Simulation summary

| Formula | Symmetry | Functional | Magnetic moment [μB per atom] |
|---|---|---|---|
| CsYRu4As4 | P4/mmm, no. 123 | PBE | 0.00 |
| AcInGe | P3m1, no. 156 | r2SCAN | 0.00 |
| PbCuOBr | P4/nmm | HSE06+D3 | 0.00 |
| YZr4AlC4 | R3m, no. 160 | r2SCAN | 0.00 |